Calculated properties

crystal	symmetry	method	remark	result
tetragonal ordered V$_{3}$In$_{0.5}$Ga$_{0.5}$	P4/mmm	r2SCAN	-	highest magnetic moment on any atom 1.96 μB; μ_0M_s 0.00 T; magnetic energy difference ΔE = E$_{other}$ − E$_{FM}$ (lowest-energy other order) -279 meV per magnetic atom
orthorhombic Co1 Zr3	Cmcm	r2SCAN	-	highest magnetic moment on any atom 0.86 μB; μ_0M_s 0.00 T; magnitude of the spin polarization at the Fermi level 0.00 %; magnetic energy difference ΔE = E$_{other}$ − E$_{FM}$ (lowest-energy other order) -14 meV per magnetic atom
tetragonal Co1 Cu1 Pb8 Pd8 Zr8	P-42m	r2SCAN	-	highest magnetic moment on any atom 1.82 μB; μ_0M_s 0.00 T; magnitude of the spin polarization at the Fermi level 0.00 %; magnetic energy difference ΔE = E$_{other}$ − E$_{FM}$ (lowest-energy other order) -8.3 meV per magnetic atom
trigonal Hf1 Mg1 Zn2	P3m1	r2SCAN	the magnetic order is undecided	highest magnetic moment on any atom 0.64 μB; μ_0M_s 0.14 T; magnitude of the spin polarization at the Fermi level 6 %; magnetic energy difference ΔE = E$_{other}$ − E$_{FM}$ (lowest-energy other order) 0.0 meV per magnetic atom